Calculated properties

We ran r²SCAN on NaAl₂TaN₄ in R3̄m and found that its density ρ is 5.71 g/cm^3, its energy relative to competing phases is 123 meV per atom and its atomization energy per atom is 5.67 eV atom⁻¹.
When Cs₂HgNiCl₆ in I4/mmm is calculated with HSE, the calculated minimum vertical gap between the valence and conduction bands is 2.66 eV.